Computed values

## freestanding monolayer h-BN with adsorbed Si2Cl6, coverage 0.74 per nm², intact
RPBE-D3//r²SCAN+rVV10 results
remark: not checked against measurements
adsorption energy (negative if bound): -0.41 eV

## bare TiN(100), reaction [C5H7O2]* + Ru(C6H6)(chd) → [C5H7O2]Ru(C6H6)* + chd (Ru(C6H6)(chd) = (benzene)(1,3-cyclohexadiene)ruthenium) at a full inhibitor layer of acetylacetone (enol) (bound by Hacac → C5H7O2* + ½ H2; 3.4 per nm²), 1.78 nm² cell, gas at 10 Pa
transition-state theory on optB88-vdW//r²SCAN+rVV10 results
remark: not checked against measurements; from a constrained structure, not a true saddle; its electronic state is in doubt; with estimated vibrations
Arrhenius activation energy of the reaction from the adsorbed state (250 °C): 5.36 eV
log10 of the rate constant of the reaction from the adsorbed state in s⁻¹ (250 °C): -38.6